Calculated properties

Compound; Symmetry; System; Theory; Remark; Result
monoclinic KHO; P2₁/c; neutral V_O, 24-atom cell, μi = μi(pure element); PBEsol; -; formation energy E_f 3.94 eV
tetragonal Ga₄NbVP₂O₁₆; I-4; -; PBEsol; -; formation energy per atom -2.22 eV atom⁻¹
orthorhombic TiNbW₂N₄; Pmm2; -; r2SCAN; -; electronic DOS in a window of about ±0.4 eV centered on the Fermi energy 0.306 states/eV per atom
TiTa; Cmmm; (100) surface, 6.9 Å film; r2SCAN; doubtful: the cells may differ in a second way, such as a distortion that only some of them made, so their differences needn't come from the stated change; workfunction 4.77 eV
Fe2Pt5Ni3; P4/mmm; -; PBEsol; -; "C13 182.8 GPa; C33 321.0 GPa; C44 126.8 GPa; largest local magnetic moment (spin contribution) 2.909 μB; isotropic Poisson ratio (VRH) 0.310; isotropic aggregate VP 4.846 km s⁻¹"
rhombohedral scandium bromide; R-3; -; rVV10; -; atomic volume 30.1 Å³/atom
rhombohedral TeSe₂; R-3m; -; optPBE-vdW; -; atomic volume 29.1 Å³/atom
PtPd4Cu4; I4/mmm; (001) surface, 3.7 Å film; r2SCAN; -; theoretical energy gap 0.00 eV
orthorhombic Cu₂CdSiS₄; Pmn2₁; Hf_Cu, 1 in every 8 substituted; Hartree-Fock; -; theoretical ε(lowest unoccupied) − ε(highest occupied) 6.094 eV
orthorhombic ScPd₄Au; Cmmm; (100) slab, 4.0 Å thick film; PBEsol; doubtful; workfunction 4.75 eV
Co6BGe2; P-62m; neutral Co-on-Ge antisite, 27-atom cell; HLE17; -; "electronic DOS in a window of about ±0.4 eV centered on the Fermi energy 0.808 states/eV per atom; spin polarisation of the electronic states near the Fermi level -68.07 %; cell spin magnetic moment 25.24 μB; largest local magnetic moment (spin contribution) 1.719 μB"
HgB4O7; Pmn21; Ga substituting for Hg, 1 in 4; r2SCAN; -; "a 10.69 Å; lattice parameter b 4.395 Å; length of lattice vector c 4.198 Å; relative change in volume per atom 0.296 %"
rhombohedral ordered Zr₀.₅Ti₀.₅NiGe; R3m; (11-20) slab, 8.1 Å thick film; r2SCAN; -; conduction band minimum below the vacuum level 3.88 eV
Nb5Si4; P63/mcm; As substituting for Si (8-fold site), 1 in 16; PBEsol; -; substitutional energy 0.60 eV
orthorhombic ordered Sc₀.₅Al₀.₅N; Pmc2₁; -; PBEsol; -; atomic volume 11.7 Å³/atom
orthorhombic Ba₂MgAg₃Sn₄; C222; As_Sn (site 1 of 3), 1 in every 12 substituted; HSE06; -; substitutional energy 0.02 eV
tetragonal WRu₃; I4/mmm; (100) slab, 3.8 Å thick film; optB88-vdW; -; workfunction 4.77 eV
cubic CaCu₃Sn₄O₁₂; Im-3; -; r2SCAN; -; largest local magnetic moment (spin contribution) 0.675 μB
tetragonal NbRh₄Al₅; P4/mmm; Ti_Nb, 1 in every 4 substituted; PBEsol; -; substitutional energy -0.37 eV
hexagonal AgIn; P6/mmm; -; r2SCAN-L; -; electronic DOS in a window of about ±0.2 eV centered on the Fermi energy 0.386 states/eV per atom
rhombohedral Bi₁₀Te₃; R-3m; -; optPBE-vdW; -; electronic DOS in a window of about ±0.4 eV centered on the Fermi energy 0.175 states/eV per atom
rhombohedral ordered HfAs₀.₅P₀.₅; R3m; Zr_Hf (site 2 of 2), 1 in every 26 substituted; BEEF-vdW; -; electronic DOS in a window of about ±0.4 eV centered on the Fermi energy 0.201 states/eV per atom
rhombohedral TiTaZnC; R3m; (11-20) slab, 7.7 Å thick film; PBEsol; -; electronic DOS in a window of about ±0.2 eV centered on the Fermi energy 0.660 states/eV per atom
orthorhombic cadmium stannate; -; -; HSE06; -; "theoretical largest eigenvalue gap in the neighborhood of the Fermi level 2.068 eV; theoretical ε(lowest unoccupied) − ε(highest occupied) 2.068 eV"